the surface step Co(CH3)Cl* + H* → CoCl* + CH4* on the (0001) face of cobalt was studied in r2SCAN+rVV10//rev-vdW-DF2 (remark: the same calculation in rev-vdW-DF2 missed its lab check; the saddle is only one stage's, and another may be higher; DFT didn't follow the whole path), where its ΔE‡ from the separately adsorbed reactants equals 0.93 eV.